First-principles data

crystal; theory; remark; result
migration of Ag atoms through the bulk ruthenium lattice; PBEsol; the same calculation in r2SCAN missed its lab check; activation energy including any defect formation 5.11 eV
Be diffusing along the Σ11 (113)[1-10] STGB of fcc Rh; PBEsol; the same calculation in r2SCAN missed its lab check; "activation energy including any defect formation (along [1-10]) 2.63 eV; activation energy including any defect formation (along [33-2]) 3.01 eV; activation energy in the easiest direction minus the bulk's -0.73 eV; activation energy in the easiest direction minus the bulk's, plus the segregation energy -0.91 eV"
platinum diffusing along a symmetric Σ3 (111)[1-10] tilt boundary in FCC copper; r2SCAN; this method missed its lab check; "activation energy including any defect formation (along [1-10]) 2.23 eV; activation energy including any defect formation (along [11-2]) 2.23 eV; activation energy in the easiest direction minus the bulk's -0.08 eV; activation energy in the easiest direction minus the bulk's, plus the segregation energy -0.06 eV"
Cu diffusion along the Ir Σ5(001) twist GB (fcc); RPBE; the same calculation in r2SCAN missed its lab check; "activation energy including any defect formation (along [310]) 2.20 eV; activation energy including any defect formation (along [-130]) 2.22 eV; activation energy in the easiest direction minus the bulk's -1.61 eV; activation energy in the easiest direction minus the bulk's, plus the segregation energy -1.86 eV"
H diffusion along the Σ3 (110) twist grain boundary in bcc Mo; PBEsol; the same calculation in r2SCAN missed its lab check; "activation energy including any defect formation (along [1-12]) 0.47 eV; activation energy including any defect formation (along [1-1-1]) 0.47 eV; activation energy in the easiest direction minus the bulk's 0.30 eV; activation energy in the easiest direction minus the bulk's, plus the segregation energy -0.28 eV"